{"formula": "InGaZnO₄ quenched into the amorphous state at 270 K ps⁻¹", "case": "Zn atom (bonded to 3 O; to 4 O without the defect; 3.75 Å from the defect) at an O vacancy (charge 0; the missing O was bonded to 1 In, 1 Ga and 1 Zn; nearest metals Zn at 1.3 Å, Ga at 2.0 Å, In at 2.4 Å, Ga at 3.2 Å and Ga at 3.5 Å)", "xc": "r2SCAN meta-GGA", "remark": "such values missed their lab check; a learned potential made the glass", "⁶⁷Zn quadrupolar coupling constant C_Q [MHz]": 42.8, "electric field gradient asymmetry parameter": 0.39}